Relaxed structures from a DFT study of Zn on Hf's site near the interface of amorphous HfO2 on amorphous InGa3Zn2O8

They can include metastable forms and reference structures, such as a clean host or a free molecule. Learned potentials proposed many of the starting structures, and made any amorphous part.

A periodic cell (Ga60Hf79In20O320Zn41, charge -1, net moment 1 μB), relaxed in HSE06:
520
Lattice="11 11 0 -11 11 0 0 0 25.96" pbc="T T T"
O -4.771 8.433 0.022
Ga 0.853 4.84 0.135
O 6.385 8.511 0.075
Ga 0.843 15.853 0.186
O 0.64 1.341 0.383
O 0.631 12.332 0.389
Ga 1.839 9.311 0.543
Ga -9.222 9.371 0.564
O 4.321 11.007 0.636
O -6.745 10.992 0.669
O 4.482 16.762 0.734
O 4.546 5.431 0.81
O -0.727 5.832 0.927
O 0.475 8.087 0.863
O -7.595 8.46 0.915
O 3.486 8.463 0.882
O 0.444 19.117 0.881
Zn -6.251 12.909 0.957
Zn 4.731 12.908 0.957
O -0.751 16.86 0.967
In -1.251 2.409 1.087
In -1.252 13.405 1.099
O 7.582 9.959 1.212
O -3.273 9.949 1.3
O 1.825 5.475 1.628
O -3.83 5.844 1.694
Zn -3.716 11.822 1.691
Zn 7.227 11.873 1.676
O 1.806 16.517 1.667
O -3.804 16.799 1.729
Zn 7.03 7.833 1.824
Zn -3.936 7.965 1.765
In -1.194 9.771 1.818
In 9.768 9.77 1.812
O 1.087 10.344 1.946
Ga 4.507 9.734 2.029
O -9.962 10.385 1.958
Zn 5.674 15.593 2.046
Ga -6.523 9.767 2.09
Ga -9.586 12.294 2.136
Ga 1.407 12.264 2.135
O 6.182 13.633 2.126
Zn -5.286 15.472 2.118
In 3.547 6.714 2.233
O -7.844 13.038 2.193
O 3.149 13.015 2.18
O -4.77 13.541 2.176
Ga 0.553 6.748 2.26
O -2.009 7.751 2.337
Ga 0.495 17.769 2.278
O 0.56 2.993 2.401
O 9.275 11.789 2.428
O 0.604 14.01 2.398
O -2.04 18.834 2.354
O -2.11 3.712 2.514
Ga -2.098 5.612 2.5
O -1.624 11.821 2.466
Ga -2.102 16.556 2.539
In 3.446 17.762 2.453
O -2.081 14.677 2.575
Zn 2.648 3.864 2.698
Zn 2.603 14.828 2.701
O 5.23 8.029 2.844
O -5.805 8.064 2.861
O -5.234 11.007 2.983
O 5.791 11.044 2.966
O 1.807 7.799 3.103
O 1.706 18.845 3.156
O 4.232 4.925 3.418
O 4.207 15.904 3.365
O -0.397 5.781 3.525
O 3.397 10.139 3.463
O -7.672 10.166 3.478
O -0.415 16.769 3.549
Zn 7.517 13.916 3.58
Ga 1.586 9.598 3.696
Ga -9.5 9.655 3.732
Zn -6.936 12.006 3.695
Zn 4.064 11.991 3.682
Zn -3.42 13.805 3.651
Ga 0.163 4.055 3.884
Ga 0.151 15.041 3.888
O -0.718 9.597 3.964
O -0.722 20.631 3.977
O -9.849 11.747 4.088
O 1.184 11.727 4.075
O -2.8 6.011 4.289
O -2.807 17.038 4.294
In -1.963 7.928 4.479
Ga -4.254 10.619 4.461
Ga 6.723 10.627 4.47
In -0.9 11.741 4.49
In 10.068 11.773 4.486
In -2.007 18.968 4.499
O 1.888 4.265 4.564
O 1.882 15.262 4.574
Ga 5.361 7.83 4.706
Ga -5.572 7.859 4.707
O -3.915 8.855 4.682
O 7.036 8.861 4.697
O 3.487 6.922 4.945
O -2.974 11.942 4.926
O 8.024 11.92 4.949
O 3.465 17.887 4.888
O -0.766 2.952 5.028
O -0.749 13.927 5.037
O 6.611 14.549 5.098
O -4.387 14.553 5.095
Ga 3.443 5.081 5.156
Ga 3.448 16.042 5.157
O -7.306 12.922 5.289
O 3.69 12.942 5.262
Ga -3.783 16.185 5.548
Ga -3.779 5.18 5.552
O 1.608 9.281 5.561
O 1.601 20.293 5.588
O -5.1 6.423 5.713
O 5.912 6.432 5.732
O -5.12 11.211 5.971
O 5.857 11.237 5.977
In -9.1 12.234 6.016
In 1.907 12.236 6.002
Ga 2.751 19.018 6.125
Ga 2.758 8.035 6.17
Zn -5.942 13.914 6.16
Zn 5.065 13.887 6.164
O -6.435 8.681 6.333
O -1.277 7.88 6.441
O 4.567 8.695 6.375
O -1.286 18.89 6.446
O -0.206 11.301 6.549
O -0.211 0.313 6.558
Zn 0.006 9.303 6.66
Zn -0.003 20.312 6.679
Ga -0.556 3.387 6.795
O 4.054 4.524 6.834
Ga -3.556 12.091 6.753
Ga 7.441 12.091 6.758
Ga -0.553 14.376 6.801
O 4.07 15.516 6.83
Ga -6.263 10.368 7.101
Ga 4.737 10.381 7.12
O 1.043 2.619 7.316
O -0.458 5.129 7.297
O -3.054 5.178 7.272
O 1.046 13.606 7.317
O -0.456 16.121 7.292
O -3.047 16.173 7.269
Zn -5.342 7.224 7.409
Zn 5.659 7.243 7.417
O -7.976 10.991 7.386
O 3.016 10.996 7.385
O -1.916 2.321 7.572
Ga -1.878 6.601 7.616
O -4.685 13.309 7.564
O -1.916 13.308 7.57
O 6.319 13.314 7.574
Ga -1.878 17.6 7.614
O 2.021 7.443 7.738
O 2.046 18.414 7.708
O -2.703 10.748 7.78
O 8.294 10.755 7.793
O -3.6 7.638 8.227
O 7.404 7.64 8.237
Ga -1.092 11.622 8.19
Ga 9.903 11.642 8.192
Zn 0.92 5.889 8.288
Zn 0.927 16.881 8.274
O -5.232 10.381 8.604
O 5.772 10.398 8.621
In -3.312 3.6 8.678
O 0.397 9.804 8.658
In -3.314 14.596 8.671
O 0.411 20.792 8.66
Ga 4.211 4.669 8.759
Ga -3.56 9.405 8.848
Ga 4.211 15.664 8.764
O -6.455 6.653 8.886
O 4.54 6.656 8.892
Ga 7.445 9.408 8.857
Ga -8.801 10.333 8.9
Ga 2.192 10.332 8.899
Zn 1.778 2.656 9.02
Zn 1.781 13.645 9.019
O -0.805 6.888 9.211
Zn -5.532 12.535 9.176
Zn 5.473 12.54 9.191
O -7.23 13.879 9.158
O 3.771 13.874 9.156
O -0.801 17.885 9.204
Ga 2.848 18.383 9.444
Ga 2.848 7.388 9.46
O -4.985 15.635 9.549
O 2.366 5.464 9.605
O -7.551 9.17 9.591
O 3.449 9.177 9.591
O 6.013 15.635 9.555
O 2.374 16.458 9.596
Ga -0.28 8.685 10.009
O -9.047 11.776 9.966
O 1.951 11.771 9.973
O -1.102 11.982 10.021
O 9.9 11.983 10.024
Ga -0.273 19.681 10.01
O -2.056 9.312 10.119
O 8.952 9.31 10.126
O -3.827 13.056 10.091
O 7.177 13.06 10.099
In -4.681 6.637 10.191
In 6.322 6.637 10.188
O -2.135 4.158 10.443
O -2.134 15.154 10.439
O -4.576 8.827 10.478
O 6.428 8.829 10.48
O 1.331 7.828 10.608
O 1.335 18.817 10.601
Ga -1.446 5.863 10.682
Ga -6.136 9.882 10.671
Ga 4.868 9.889 10.669
Ga -1.445 16.861 10.674
O 1.122 3.149 10.759
O -6.178 11.702 10.764
O 4.825 11.71 10.781
O 1.129 14.145 10.758
Ga -2.692 11.941 11.009
Ga 8.312 11.942 11.015
Zn -10.518 11.449 11.126
Zn 0.475 11.442 11.127
O -2.857 6.853 11.167
In -7.686 12.997 11.204
In 3.307 12.996 11.21
O -2.854 17.849 11.166
Ga 1.842 4.805 11.409
Ga 1.846 15.805 11.402
Zn -3.752 14.48 11.565
Zn 7.254 14.482 11.573
O 3.53 4.016 11.704
O -0.028 5.324 11.699
Ga -3.048 8.807 11.674
Ga 7.955 8.806 11.675
O 3.535 15.017 11.703
O -0.024 16.321 11.687
O 0.101 20.601 11.848
O -5.906 6.666 11.875
O 5.097 6.664 11.872
O 0.084 9.598 11.852
In -0.711 14.148 12.038
In -0.708 3.15 12.051
O -3.304 10.688 12.201
O 7.696 10.689 12.203
O -6.465 9.377 12.389
O 4.534 9.373 12.383
Ga 4.727 5.053 12.536
Ga 1.133 8.034 12.497
O -2.628 13.103 12.495
O 8.378 13.104 12.501
Ga 4.728 16.053 12.54
Ga 1.141 19.034 12.491
O 0.003 1.292 12.814
O 2.108 6.319 12.825
O -0.007 12.291 12.81
O 2.112 17.317 12.82
O 2.817 11.949 12.927
O -8.173 11.953 12.924
O -4.78 15.101 12.98
O 6.231 15.116 12.986
Zn -5.298 8.058 13.192
Zn 5.702 8.056 13.19
O 1.276 3.717 13.344
O 1.273 14.714 13.34
O -0.403 7.406 13.416
O -3.391 8.244 13.362
O 7.608 8.242 13.36
O -0.401 18.407 13.403
Zn -0.608 10.42 13.467
Zn 10.404 10.419 13.464
Zn -7.539 10.223 13.628
Zn 3.461 10.221 13.621
O -1.288 4.204 13.825
O -1.292 15.205 13.809
Hf 0.259 5.522 13.884
Hf 0.257 16.522 13.87
Hf 1.576 1.936 14.111
O 2.114 8.618 14.05
Hf -3.581 11.8 14.089
Hf 7.421 11.798 14.094
Hf 1.561 12.933 14.107
O 2.115 19.617 14.051
O 4.305 5.246 14.38
O 4.307 16.243 14.384
Zn -2.072 7.468 14.537
Zn -2.075 18.464 14.532
Hf 3.185 6.931 14.715
O -2.066 10.686 14.726
O 8.943 10.688 14.718
O -5.263 13.019 14.723
O 5.735 13.028 14.723
Hf 3.185 17.929 14.712
O -6.071 7.935 14.971
O 4.928 7.94 14.968
O -10.445 10.81 15.055
O 0.543 10.806 15.058
Hf -5.262 15.012 15.057
Hf 5.75 15.019 15.059
O -4.862 10.611 15.273
O 6.136 10.617 15.273
O -2.526 13.132 15.332
O 8.476 13.132 15.337
O 1.668 5.688 15.375
O 1.662 16.687 15.365
O -7.693 10.58 15.526
O 3.313 10.574 15.519
O -7.962 13.438 15.504
O 3.023 13.434 15.5
O -3.66 5.05 15.614
O -0.913 5.944 15.627
O -3.67 16.049 15.591
O -0.922 16.949 15.61
O 0.405 2.21 15.757
Hf -1.848 4.083 15.827
O 0.393 13.206 15.755
Hf -1.863 15.086 15.808
Hf -1.057 11.852 16.109
Hf 9.955 11.855 16.099
Hf -6.384 11.976 16.126
Hf 4.598 11.987 16.114
O -3.029 7.899 16.162
Hf -9.42 9.462 16.161
Hf 1.58 9.462 16.157
O -3.039 18.906 16.153
Hf -4.827 8.853 16.438
Hf 6.164 8.856 16.439
O 2.718 7.688 16.604
O 2.715 18.685 16.599
O 0.004 8.114 16.719
O 0.001 19.11 16.709
O -5.582 14.945 17.043
O 5.411 14.952 17.045
O -0.031 4.121 17.072
Hf 0.69 6.205 17.098
O -0.046 15.124 17.058
Hf 0.675 17.202 17.08
Hf 1.839 2.994 17.158
Hf 1.82 13.99 17.152
O -0.904 10.388 17.503
O 10.115 10.384 17.483
O -5.504 7.176 17.561
O 5.487 7.172 17.554
O -5.037 12.205 17.615
O 5.932 12.198 17.615
O -2.544 4.273 17.736
O -2.554 15.278 17.717
Hf -1.867 19.496 17.747
Hf -4.141 5.606 17.828
Hf -1.861 8.493 17.759
Hf -4.154 16.608 17.825
O -1.456 1.841 17.871
O -6.064 9.706 17.905
O -3.516 9.68 17.916
O 4.944 9.689 17.935
O 7.487 9.693 17.907
O -8.84 10.091 17.898
O 2.143 10.133 17.874
O -1.477 12.844 17.878
O -7.49 12.878 17.889
O 3.486 12.883 17.886
O 2.182 4.833 18.017
O 2.168 15.831 18.008
Hf -7.311 8.077 18.439
Hf 3.688 8.059 18.453
O 1.068 1.77 18.552
O 1.033 12.782 18.551
O -2.757 6.84 18.696
O -2.76 17.848 18.681
Hf -5.715 13.829 18.82
Hf 5.262 13.826 18.808
Hf -0.926 3.651 18.92
O -0.241 5.761 18.925
Hf -0.945 14.657 18.907
O -0.249 16.773 18.911
O 1.661 7.51 18.986
O 1.665 18.517 18.992
Hf -4.579 10.944 19.226
Hf 6.407 10.937 19.223
Hf -0.914 11.435 19.249
Hf 10.092 11.422 19.235
Hf -8.302 11.499 19.32
Hf 2.661 11.502 19.323
O -4.905 15.744 19.44
O 6.123 15.721 19.453
O -0.866 19.447 19.547
O -0.861 8.427 19.557
O 3.829 6.43 19.681
O 3.839 17.433 19.659
O -4.074 13.091 19.809
O 6.905 13.08 19.794
Hf 1.784 5.626 19.942
Hf 1.773 16.629 19.919
O -6.354 11.925 19.969
O 4.612 11.942 19.978
O -7.725 9.414 20.094
O 3.24 9.419 20.078
O -2.62 10.808 20.116
O 8.381 10.806 20.096
O -10.209 10.796 20.177
O 0.778 10.777 20.166
O 0.756 3.888 20.319
O -2.114 4.525 20.304
O 0.719 14.914 20.326
O -2.141 15.531 20.275
O -1.095 2.07 20.434
O 4.182 14.459 20.433
Hf -1.53 6.514 20.465
Hf 0.975 8.768 20.528
O -1.129 13.089 20.456
O -6.791 14.437 20.458
Hf -1.549 17.507 20.458
Hf 0.963 19.779 20.517
O -4.848 9.756 20.925
O 6.16 9.782 20.946
O -8.6 12.596 21.125
O 2.332 12.639 21.117
Hf 4.729 5.319 21.226
Hf 4.716 16.339 21.196
O 0.415 6.791 21.275
O -2.935 7.704 21.336
Hf -3.409 14.283 21.294
Hf 7.539 14.311 21.254
O 0.403 17.798 21.27
O -2.947 18.697 21.317
Hf 0.589 2.257 21.508
Hf 0.538 13.32 21.555
O 2.646 16.617 21.744
O 2.657 5.598 21.769
Hf -2.883 9.646 21.809
Hf 8.136 9.632 21.781
Hf -6.618 9.073 21.867
Hf 4.381 9.069 21.878
O -0.71 9.474 21.945
O -0.693 20.464 21.93
O -4.391 4.949 21.999
O -5.725 7.203 22.006
O 5.301 7.197 21.982
Hf 4.17 13.026 22.005
O -4.369 15.921 22.004
O 2.291 8.443 22.149
Hf -6.785 13.049 22.051
O 2.269 19.453 22.151
O -1.891 5.752 22.523
O -6.739 10.978 22.538
O 4.181 11.009 22.49
O -4.767 13.147 22.512
O 6.183 13.204 22.493
O -1.881 16.741 22.491
O -2.347 2.819 22.879
O -2.307 13.844 22.933
O -6.745 14.988 22.935
O 4.204 15 22.902
Hf -3.785 6.719 22.96
Hf -3.807 17.707 22.976
O 0.468 3.444 23.102
Hf 1.66 6.781 23.117
Hf 1.611 17.782 23.075
O 0.455 0.928 23.215
O 0.423 11.949 23.242
O 0.462 14.495 23.152
O 8.721 10.777 23.45
O 7.22 8.748 23.472
O -3.873 8.76 23.456
O -2.312 10.741 23.498
Hf -0.302 21.154 23.739
Hf -1.325 4.33 23.805
Hf -0.313 10.148 23.756
O 4.36 9.007 23.942
Hf -1.378 15.399 23.885
O 0.343 8.205 23.992
O -6.76 8.927 24.014
O -7.848 12.686 24.011
O 3.147 12.733 24.022
O 0.321 19.204 23.991
Hf -3.935 13.236 24.43
Hf 7.066 13.264 24.377
O 3.075 17.372 24.41
O 0.265 5.78 24.481
O -5.236 5.992 24.473
O 5.779 6.062 24.477
O 3.047 6.389 24.482
Hf 3.926 10.846 24.543
O 0.29 16.807 24.534
Hf -7.075 10.861 24.564
O 6.078 11.377 24.626
Hf 1.279 2.186 24.662
O -4.924 11.312 24.719
Hf 1.261 13.19 24.675
Hf 4.153 4.639 24.849
O -2.605 6.766 24.773
Hf 4.109 15.51 24.78
O -2.543 17.619 24.756
O -2.974 3.995 24.983
O -9.099 10.289 24.959
O 1.922 10.282 24.959
O -3.012 14.976 25.044
Hf -3.497 9.95 25.134
Hf 7.518 10.034 25.058
Zn 4.584 7.568 25.18
O 2.311 3.829 25.419
Hf -0.821 7.353 25.395
Hf -6.396 7.475 25.362
O -5.604 13.996 25.385
O 5.408 14.054 25.402
Hf -0.836 18.367 25.408
O -0.353 3.48 25.506
O -1.381 9.431 25.507
O -0.351 14.505 25.547
O 2.312 14.835 25.484
O -1.395 20.459 25.514
Zn -3.781 5.529 25.783
Zn -3.88 16.53 25.805
O -2.793 12.325 25.893
O 8.18 12.328 25.868
